When interstitial H in non-crystalline In-Hf oxide of metal ratio In:Hf = 5:1 is calculated with HSE06 (remark: a learned potential made the glass; not checked against measurements), the SD over sites of the lowest one-hop proton transfer barrier to another O, charge state +1 is 0.27 eV.

When substitutional Mg on the Si site at a perfect screw dislocation in SiC (space group F-43m, No. 216) (Burgers vector 1/2⟨110⟩, line along ⟨110⟩, core structure: glide set, reconstructed with a double period, one defect per 12.3 Å of line) is calculated with HSE06 on r2SCAN geometries (remark: the same calculation in r2SCAN missed its lab check in Si), the defect–dislocation interaction energy at EF = Eg/2 above the VBM, attraction counted as positive, charge 0 at the core and -1 in bulk is 1.98 eV, the defect–dislocation binding energy for q = 0, positive for attraction is 2.30 eV, the defect–dislocation binding energy for q = -1, positive for attraction is 1.91 eV and the defect–dislocation binding energy for q = -2, positive for attraction is 1.27 eV.